Calculated properties

HSE06 run on ordered ZnInAsSe0.5S0.5 (Pm), (2,2) superlattice finished: average nearest-neighbor distance around S (CN = 4) = 2.500 angstrom, average nearest-neighbor distance around Se (CN = 4) = 2.587 angstrom